orthorhombic sodium europium titanium oxide NaEuTiO₄ (Cmcm, orthorhombic) was studied in DFT (r2SCAN), where its maximum local moment m_max equals 5.93 Bohr magnetons, its magnetic polarization J equals 0.69 T and its E(lowest non-FM order) − E(FM) equals 2 meV per magnetic atom.
Cu2Mn3F10 (P-1) was studied in r2SCAN+U, where its maximum local moment m_max equals 4.18 Bohr magnetons, its magnetic polarization J equals 0.83 T and its E(lowest non-FM order) − E(FM) equals -63 meV per magnetic atom.
Within DFT (r2SCAN), orthorhombic sodium iron cobalt arsenide NaFeCoAs₂ (Pmmn, orthorhombic) is found to have a maximum local moment m_max of 2.79 Bohr magnetons, a magnetic polarization J of 0.00 T, an abs(P(E_F)) of 0.0 % and an E(lowest non-FM order) − E(FM) of -251 meV per magnetic atom.
Within DFT (r2SCAN), orthorhombic Eu₂SiN₃H (Immm, orthorhombic) is found to have a maximum local moment m_max of 6.23 Bohr magnetons, a magnetic polarization J of 1.74 T, an abs(P(E_F)) of 100 % and an E(lowest non-FM order) − E(FM) of 26 meV per magnetic atom.
Within r2SCAN+U, tetragonal calcium vanadium oxide CaVO₃ (P4mm, tetragonal) is found to have a maximum local moment m_max of 0.70 Bohr magnetons, a magnetic polarization J of 0.00 T and an E(lowest non-FM order) − E(FM) of -54 meV per magnetic atom.
rhombohedral intermetallic Fe₂Co₂Ni (R3̄m, rhombohedral) was studied in DFT (r2SCAN), where its maximum local moment m_max equals 3.01 Bohr magnetons, its magnetic polarization J equals 2.15 T, its abs(P(E_F)) equals 67 % and its E(lowest non-FM order) − E(FM) equals 134 meV per magnetic atom.
Within r2SCAN+U+rVV10, monoclinic beryllium manganese oxide Be₂MnO₃ (Cc, monoclinic) is found to have a maximum local moment m_max of 4.07 Bohr magnetons, a magnetic polarization J of 0.00 T and an E(lowest non-FM order) − E(FM) of -38 meV per magnetic atom.
Within r2SCAN+rVV10, triclinic CrVO₂F₄ (P1, triclinic) is found to have a maximum local moment m_max of 2.28 Bohr magnetons, a magnetic polarization J of 0.00 T and an E(lowest non-FM order) − E(FM) of -3 meV per magnetic atom.